Calculated properties

N12-SX gives Mg4SnGeO8 [Cm] a calculated energy gap of 5.02 eV.

r2SCAN predicts that a Cs_i^{×} center in Bi2CsMg4Sb [P4/mmm] (32 atoms/cell) has a largest atomic shift in the host crystal of 0.195 Å.

LDA predicts that a neutral H interstitial in Pt6Zn8Al [R-3] (30-atom cell) has an electronic density of states near the Fermi level (within about 0.4 eV) of 0.358 states/eV per atom.

r²SCAN+SOC gives Sn substituting for Si in BaCuAlSi2 [I-4m2] (1 in 10) an electronic density of states near the Fermi level (within about 0.4 eV) of 0.235 states/eV per atom.

r²SCAN+D3(BJ)-ATM predicts that a V_Se^{×} center (next to 3 K, 1 Sr and 2 Th) in K2Se4SrTh [P2/m] (32 atoms/cell) has a calculated widest band gap in the vicinity of the Fermi level of 2.004 eV and a calculated energy gap between occupied and unoccupied states of 0.328 eV.

PBEsol+D3(BJ) predicts that the (0001) surface of Te [P3121] (7.9 Å film) (remark: doubtful: it includes the strain energy of another functional's geometry) has a surface energy σ of 0.78 J/m2.

r2SCAN gives a (110) slab of Ge2NbSi4W2 [I4mm] (6.9 Å slab) an average nearest-neighbor distance ⟨d_NN⟩ of 2.563 Å, a film thickness (nucleus to nucleus) of 4.935 Å and a shortest nearest-neighbor distance of 2.463 Å.

MS0 gives In3Li4ScTe8 [C2/m] (remark: doubtful: it includes the strain energy of another functional's geometry) a ΔE_f of -0.71 eV/atom.